DFT results

Li6FeV3(PO4)6 (space group P1, #1) was studied in r²SCAN+U, where its magnetization equals 0.026 T. Within r2SCAN meta-GGA, MnCoSn4 (space group I4/m, #87) is found to have a magnetization of 0.097 T and a degree of spin polarisation at the Fermi energy of 74 %. CsGdP4O12 (space group P21/c, #14) was studied in r2SCAN meta-GGA, where its magnetization equals 0.33 T. Within r2SCAN meta-GGA, YScNiRu (space group F-43m, #216) is found to have a magnetization of 0.049 T and a degree of spin polarisation at the Fermi energy of -5 %. Within r2SCAN meta-GGA, Co2ZnGa5 (space group P42/m, #84) is found to have a magnetization of 0.087 T and a degree of spin polarisation at the Fermi energy of -15 %. Within r²SCAN+rVV10, C3H9Cl2CuNO2 (space group P21/c) is found to have a magnetization of 0.062 T. Within r²SCAN+rVV10, K2UPu2Se6 (space group C2/m) is found to have a magnetization of 0.39 T. CeIr5 (space group P6/mmm, #191) was studied in r2SCAN meta-GGA, where its magnetization equals 0.026 T and its degree of spin polarisation at the Fermi energy equals 7 %. Ti2VMo (space group Fm-3m, #225) was studied in r2SCAN meta-GGA, where its magnetization equals 0.61 T and its degree of spin polarisation at the Fermi energy equals -16 %. Within r2SCAN meta-GGA, ZrFe4Al8 (space group I4/mmm, #139) is found to have a magnetization of 0.40 T and a degree of spin polarisation at the Fermi energy of -8 %. Ca4IrBi (space group C2/c, #15) was studied in r2SCAN meta-GGA, where its magnetization equals 0.013 T. KNaPuBr6 (space group P-31c, #163) was studied in r²SCAN+U, where its magnetization equals 0.14 T. NaCrSnF6 (space group P-31c, #163) was studied in r²SCAN+U, where its magnetization equals 0.27 T. Within r²SCAN+U, Cu3SnO4 (space group I-42m, #121) is found to have a magnetization of 0.12 T and a degree of spin polarisation at the Fermi energy of -92 %. LiBa4Pu3O12 (space group C2/m, #12) was studied in r2SCAN meta-GGA, where its magnetization equals 0.11 T. CuNiMnO4 (space group Imma) was studied in r²SCAN+U, where its magnetization equals 0.66 T and its degree of spin polarisation at the Fermi energy equals 100 %. Ag2Ru2O7 (space group Fd-3m, #227) was studied in r2SCAN meta-GGA, where its magnetization equals 0.15 T and its degree of spin polarisation at the Fermi energy equals 12 %. Na4LiPu3O12 (space group Im-3m) was studied in r2SCAN meta-GGA, where its magnetization equals 0.12 T. Within r2SCAN meta-GGA, V6MnNi (space group Pm-3, #200) is found to have a magnetization of 0.009 T and a degree of spin polarisation at the Fermi energy of 31 %. Na5Co3F12 (space group P-62m, #189) was studied in r²SCAN+U, where its magnetization equals 0.49 T and its degree of spin polarisation at the Fermi energy equals -100 %. Within r2SCAN meta-GGA, Sc6RhPd2 (space group Immm, #71) is found to have a magnetization of 0.019 T and a degree of spin polarisation at the Fermi energy of 6 %. La5Pt2In4 (space group Pbam, #55) was studied in r2SCAN meta-GGA, where its magnetization equals 0.014 T and its degree of spin polarisation at the Fermi energy equals 6 %. CsNaNbF6 (space group P-31c, #163) was studied in r2SCAN meta-GGA, where its magnetization equals 0.063 T. Within r2SCAN meta-GGA, Y3Co2Pd (space group P4/mmm, #123) is found to have a magnetization of 0.11 T and a degree of spin polarisation at the Fermi energy of 40 %. Within r2SCAN meta-GGA, V4CoIr5 (space group P4/mmm) is found to have a magnetization of 0.22 T and a degree of spin polarisation at the Fermi energy of -1 %. Gd5YN6 (space group C2/m, #12) was studied in r2SCAN meta-GGA, where its magnetization equals 2.23 T and its degree of spin polarisation at the Fermi energy equals 100 %. Within r2SCAN meta-GGA, Ti2CrRu (space group P4/mmm) is found to have a magnetization of 0.32 T and a degree of spin polarisation at the Fermi energy of -74 %. Within r²SCAN+U, Sr2CoTiO6 (space group P4/mmm, #123) is found to have a magnetization of 0.30 T and a degree of spin polarisation at the Fermi energy of 100 %. Within r²SCAN+U, Li2NiCr3O8 (space group R-3m, #166) is found to have a magnetization of 0.68 T and a degree of spin polarisation at the Fermi energy of 100 %. CsLiPuBr5 (space group C2/c, #15) was studied in r²SCAN+rVV10, where its magnetization equals 0.20 T. PuCl2F (space group R3m) was studied in r²SCAN+rVV10, where its magnetization equals 0.64 T. MgNbNi6 (space group P4/mmm, #123) was studied in r2SCAN meta-GGA, where its magnetization equals 0.060 T and its degree of spin polarisation at the Fermi energy equals -81 %.